At the r2SCAN level, TaMn<sub>4</sub>Cr intermetallic (space group Amm2, #38) (remark: doubtful) shows a ΔE<sub>f</sub> of 0.04 eV per atom.
According to PBEsol, CdMgZn<sub>2</sub>S<sub>3</sub>Se (space group Pm, #6) has a ΔE<sub>f</sub> of -0.86 eV per atom.
At the PBEsol level, the strontium calcium mercury arsenide SrCaHgAs<sub>2</sub> (space group Cmc2<sub>1</sub>, #36) shows a ΔE<sub>f</sub> of -0.94 eV per atom.
At the LDA level, PbCGe<sub>2</sub>Si<sub>6</sub> (space group Cm, #8) (remark: doubtful: it includes the strain energy of another functional's geometry) shows a ΔE<sub>f</sub> of 0.26 eV per atom.
At the PBEsol level, Ca<sub>2</sub>NH (space group Fd-3m, #227) shows a ΔE<sub>f</sub> of -0.90 eV per atom.
At the r2SCAN+SOC level, the zirconium tantalum carbide ZrTaC<sub>2</sub> (space group P4/nmm, #129) shows a ΔE<sub>f</sub> of -0.90 eV per atom.
According to vdW-DF-C09, Pt2CaSrSiGe5 (space group Amm2, orthorhombic) (remark: doubtful: it includes the strain energy of another functional's geometry) has a ΔE<sub>f</sub> of -0.65 eV per atom.
According to PBEsol, K4AuBr2Cl (space group P2/m) has a ΔE<sub>f</sub> of -1.42 eV per atom.
According to PBEsol, CrFeIr<sub>6</sub> intermetallic (space group Pmma, #51) (remark: not the ground state) has a ΔE<sub>f</sub> of -0.12 eV per atom.
According to SG4, MoIr8 (space group I4/mmm) (remark: doubtful: it includes the strain energy of another functional's geometry) has a ΔE<sub>f</sub> of -0.15 eV per atom.
According to rVV10, the niobium telluride NbTe<sub>2</sub> (space group P-6m2, #187) has a ΔE<sub>f</sub> of -0.37 eV per atom.
At the HSE06 level, MgNiGa (space group P-62m) (remark: doubtful: it includes the strain energy of another functional's geometry) shows a ΔE<sub>f</sub> of -0.31 eV per atom.
According to OFR2, Ti<sub>4</sub>CO<sub>5</sub> (space group C2/m, #12) (remark: doubtful: it includes the strain energy of another functional's geometry) has a ΔE<sub>f</sub> of -2.67 eV per atom.
At the HSE06 level, the calcium niobium oxide CaNbO<sub>3</sub> (space group R3c, #161) (remark: doubtful: it includes the strain energy of another functional's geometry) shows a ΔE<sub>f</sub> of -2.82 eV per atom.
According to LDA, Y<sub>3</sub>RhPd<sub>2</sub>Sn<sub>3</sub> intermetallic (space group P-62m, #189) (remark: doubtful: it includes the strain energy of another functional's geometry) has a ΔE<sub>f</sub> of -0.99 eV per atom.
At the vdW-DF3-opt2 level, Ca3Ir2Ge4 (space group C2/m) (remark: doubtful: it includes the strain energy of another functional's geometry) shows a ΔE<sub>f</sub> of -0.68 eV per atom.
According to r2SCAN, the cesium magnesium tin telluride Cs<sub>2</sub>MgSnTe<sub>4</sub> (space group I-42m, #121) has a ΔE<sub>f</sub> of -0.95 eV per atom.
According to rev-vdW-DF2, the niobium molybdenum selenide NbMo<sub>2</sub>Se<sub>6</sub> (space group Cm, #8) (remark: doubtful: it includes the strain energy of another functional's geometry) has a ΔE<sub>f</sub> of -0.74 eV per atom.
When SiO2 (P42/mnm) is measured, the formation enthalpy is -874.4 kJ/mol (stishovite, 298 K). At the HSE06 level, stishovite (SiO<sub>2</sub>) shows a ΔE<sub>f</sub> of -2.76 eV per atom.
According to HSE06, the ruthenium phosphide RuP<sub>3</sub> (space group P-1, #2) (remark: doubtful: it includes the strain energy of another functional's geometry) has a ΔE<sub>f</sub> of -0.71 eV per atom.
At the BEEF-vdW level, YLuZr2Co2Ni2Al2 (space group Pmm2) (remark: doubtful: it includes the strain energy of another functional's geometry) shows a ΔE<sub>f</sub> of -0.46 eV per atom.
At the r2SCAN level, MgPb2Sn3Te6 (space group C2/m) (remark: doubtful: it includes the strain energy of another functional's geometry) shows a ΔE<sub>f</sub> of -0.43 eV per atom.
According to SCAN+rVV10, Al5NAs3Sb (space group Cm) (remark: doubtful: it includes the strain energy of another functional's geometry) has a ΔE<sub>f</sub> of -0.51 eV per atom.
At the r2SCAN level, ScTaCo<sub>2</sub>Bi<sub>2</sub> intermetallic (space group Pmn2<sub>1</sub>, #31) shows a ΔE<sub>f</sub> of -0.24 eV per atom.
According to MACE-MPA-0 (machine-learned potential), CaNiIn<sub>2</sub> intermetallic (space group Cmcm, #63) has a ΔE<sub>f</sub> of -0.38 eV per atom.
According to r2SCAN, Cu<sub>3</sub>CaSi<sub>4</sub>O<sub>12</sub> (space group Im-3, #204) has a ΔE<sub>f</sub> of -2.23 eV per atom.
According to r2SCAN+SOC, the hafnium titanium indium carbide Hf<sub>2</sub>Ti<sub>4</sub>In<sub>2</sub>C (space group I4/mmm, #139) (remark: doubtful: it includes the strain energy of another functional's geometry) has a ΔE<sub>f</sub> of -0.40 eV per atom.
According to r2SCAN-L, Ge<sub>2</sub>ZrF<sub>8</sub> (space group C2/m, #12) (remark: doubtful: it includes the strain energy of another functional's geometry) has a ΔE<sub>f</sub> of -2.86 eV per atom.
At the PET-MAD-S 1.6 (machine-learned potential) level, La8AgCu2 (space group C2/m) shows a ΔE<sub>f</sub> of -0.07 eV per atom.
According to SevenNet-0 (machine-learned potential), VPt<sub>4</sub>Pd<sub>2</sub> intermetallic (space group C2/m, #12) has a ΔE<sub>f</sub> of -0.26 eV per atom.
According to optB88-vdW, Fe<sub>3</sub>Ti<sub>3</sub>AsP<sub>2</sub> (space group P-62m, #189) (remark: doubtful: it includes the strain energy of another functional's geometry) has a ΔE<sub>f</sub> of -0.86 eV per atom.
According to HSE06, SnGe2SSe2 (space group P3m1) (remark: doubtful: it includes the strain energy of another functional's geometry) has a ΔE<sub>f</sub> of -0.23 eV per atom.